Within GGA-PBEsol, TaNbW4 in Cmmm (1 + 1 superlattice) is found to have a mean distance from Nb to its 8 nearest neighbours of 2.776 Å. Within LDA, Mo2NbTaW2 in Aem2, #39 (2 + 2 superlattice) is found to have a mean distance from Nb to its 8 nearest neighbours of 2.754 Å.